Simulation summary

O-deficient site (V_O) with added Se close to the a-Al2O3/a-InGaZnO4 interface, at a depth of 0.2 Å in amorphous InGaZnO4 from interface 1
functional: DFT (r2SCAN)
remark: one site in one model; one charge is only metastable; the glass itself may hold the carrier; includes a wider rearrangement of the stack; its depth differs with its charge; the same calculation in HSE06 missed its lab check
ε(+2/+1) − E_VBM, a-InGaZnO4: 1.82 eV

near-interface N_O plus F in an a-SiO2/a-InGaZnO4 stack, at a depth of 3.0 Å in amorphous InGaZnO4 from interface 1
functional: HISS
remark: one site in one model; a metastable level in HSE06; the glass itself may hold the carrier; includes a wider rearrangement of the stack; an unsure charge correction; its depth differs with its charge; the same calculation in HSE06 missed its lab check
ε(+2/+1) − E_VBM, a-InGaZnO4: 3.17 eV